Compound	Symmetry	Case	Functional	Remark	Result
IrRu	P-6m2, No. 187	(11-20) facet, 6.8-Å-thick slab	PW91	-	work function Φ 4.4 eV
Nb2HfCN2	P-3m1, No. 164	point defect B_C, 1 out of 4	PBEsol	-	density of states within about 0.4 eV of the Fermi energy 0.346 states/eV per atom
Pd4Se	P-42_1c, No. 114	(001) facet, 8.5-Å-thick slab	r2SCAN	-	work function Φ 4.8 eV
GaNi2As	Pmn2_1, No. 31	(100) facet, 3.5-Å-thick slab	PBE	-	average distance from each atom to its closest neighbor 2.354 Å; z_max − z_min of the slab's atomic positions 2.604 Å; minimum nearest-neighbour distance 2.335 Å
MnCoPd2	Pmmm	(110) surface, 4.4 Å film	revPBE	-	work function Φ 4.6 eV
ordered Hf0.6Zr0.4N	C2/m, No. 12	neutral point defect Vac_Hf (site 2 of 2), supercell size: 30 atoms, reference: pure elements	PBE	doubtful: it includes the strain energy of another functional's geometry	formation energy 2.3 eV
Al6NbHf	C2/m, No. 12	(010) facet, 3.9-Å-thick slab	r2SCAN	-	computed band gap 0.0 eV
ordered Sn0.5Ge0.5	C2/m, No. 12	point defect Si_Ge, biaxial ε∥ = +4.5% on (010), 10% Si	r2SCAN	-	density of states within about 0.4 eV of the Fermi energy 0.385 states/eV per atom